Computed values

compound  space group  case  theory  remark  result
copper bismuth oxide (Cu3BiO4)  Pm-3n  neutral V(Bi) defect, supercell of 32 atoms  r2SCAN meta-GGA  -  density of states within about 0.4 eV of the Fermi level 0.498 states/eV per atom
yttrium palladium germanide (Y2PdGe)  P21/m  (100) surface plane, film thickness 10.8 Å  HSE06 hybrid DFT  -  work function 3.1 eV
RhZn15  P312  neutral Zn vacancy (site 1 of 5), 48-atom cell  GGA-PBEsol  -  density of states within about 0.4 eV of the Fermi level 0.254 states/eV per atom
Al5P2As2Sb  Cm  Te(P) defect (site 1 of 2), 1 out of 10  r²SCAN+D3(BJ)-ATM  -  substitution energy 1.5 eV
tantalum titanium oxide (TaTi5O12)  C2/m  S(O) defect (site 2 of 5), 1 out of 24  BEEF-vdW  doubtful: it includes the strain energy of another functional's geometry  substitution energy 4.3 eV
Mg-Pd-Au-Zn compound Mg3PdAu5Zn3  Imm2  -  GGA-PBEsol  -  density 11.85 g/cm³; mean distance to the nearest neighbour 2.715 Å; lattice constant a 4.489 Å; lattice constant b 13.52 Å; lattice constant c 6.283 Å; mean distance from Pd to its 12 nearest neighbours 2.861 Å
ScAsSe  I4/mmm  neutral V(Sc) defect, 30-site supercell, all Δμ = 0 relative to the elemental phases  r2SCAN meta-GGA  doubtful  formation energy 5.6 eV
Hf2SSe3  -  two-dimensional structure  r2SCAN meta-GGA  -  ionization potential 6.0 eV